Simulation summary

With DD-PBE0, we obtain for interstitial O in amorphous InGaZnO4 of low density (5.53 g/cm³) (at a site where it rests at charge 0 as a peroxide ion, with O bonded to Ga at 1.91 Å, Zn at 2.02 Å, and O bonded to Zn at 1.90 Å, In at 2.20 Å) (remark: a learned potential made the glass; not checked against measurements, and a related check on crystals missed; one site in one model) a transition level below conduction band (0/-2) of 1.66 eV and a transition level above valence band (0/-2) of 2.06 eV.